Computed values

Q: What does optB88-vdW give for Al substituting for Mg in Mg2C3 (C2/m) (1 in 24) (remark: doubtful: it includes the strain energy of another functional's geometry)?
A: The substitution energy is 1.72 eV.

Task: estimate the PET-OMat-S (machine-learned potential) result for CoIrNi5Ru5 (Imm2, #44).
Answer: shear modulus (Hill average) 107.6 GPa, Young's modulus (Hill average) 281.1 GPa, highest zone-centre vibration of the computed cell 246.5 cm⁻¹, energy of mixing from Ru5Ir6Co and Ru5Ni6Co in the Immm structure 2.639 meV/atom, Poisson's ratio (Hill average) 0.306 and longitudinal speed of sound in a polycrystal 5.746 km/s

Task: estimate the LDA result for the (010) surface plane of Sn2CaSe3 (C2/m, #12) (t_film = 12.7 Å).
Answer: ionization energy 5.16 eV

Q: What does r2SCAN+rVV10 give for the (100) surface plane of NiCoZr2 (P2_1/m, #11) (t_film = 9.8 Å)?
A: The work function is 3.83 eV.